GGA-PBEsol predicts that KPt3PbS2 [R-3m, No. 166] has a density of 9.85 g/cm³ and a states at Fermi level of 0.57 per eV per atom. r²SCAN+rVV10 predicts that MoO3 [P1, No. 1] (non-spin-polarized) has a formation energy of -2.0 eV/atom. In the lab, MoO3 (Pnma) shows a formation enthalpy of -755.3 kJ/mol (298 K). r²SCAN+rVV10 gives RbKNaTe3 [Amm2, No. 38] a formation energy of -0.9 eV/atom. r²SCAN+rVV10 predicts that Ca2C3 [C2/m, No. 12] has a net magnetic moment of 0.0 μB/atom. r²SCAN+U predicts that MnV2O6 [C2/m] has a density of 2.46 g/cm³. r²SCAN+D4 predicts that Lu2Ge2As2Se3 [P-3m1, No. 164] has a density of 6.26 g/cm³ and an energy above competing phases of 86 meV/atom. r²SCAN predicts that Fe2Co2B3P [P2_1/m, No. 11] has a net magnetic moment of 0.0 μB/atom. r²SCAN+rVV10 predicts that KNa2BiF6 [Pc, No. 7] has a calculated least direct gap of 5.87 eV. r²SCAN gives ScB3O6 [R3, No. 146] a formation energy of -2.7 eV/atom. GGA-PBE predicts that La2PbBr [R-3m, No. 166] has a formation energy of -1.0 eV/atom. r²SCAN+U gives RbMgVCl6 [P312, No. 149] a formation energy of -1.9 eV/atom. HSE gives SiPN3 [Cc, No. 9] a calculated least direct gap of 5.84 eV.